{"compound": "rhombohedral ZnInGaO4", "space_group": "R3m", "system": "Mg interstitial defect, modeled as ordered, q = +2 defects at 1E20/cm³, 300 K, single-mode relaxation-time approximation, no phonon scattering by electrons or holes", "method": "HSE06 (partly with r2SCAN force constants) + T-matrix and Boltzmann transport", "remark": "the same calculation in r2SCAN missed its lab check on dopants that give free carriers; the defect's scattering is probably a little low; the real, disordered material conducts heat much less well", "phonon MFP at 50% thermal conductivity accumulation [nm]": 250}